DFT results

Q: What does GGA-PBEsol give for Ir5CuAl4 (space group P4/mmm)?
A: The cell volume per atom is 13.2 A^3/atom.

Q: What does GGA-PBEsol give for Ba2Ga2O5 (space group Imma)?
A: The median energy of optical excitations is 8.041 eV.